formula, space group, functional, energy of mixing from GaP and GaSb in the F-43m structure [meV/atom]
Ga2SbP, P-4m2, PET-MAD-S 1.6 (machine-learned potential), 79.13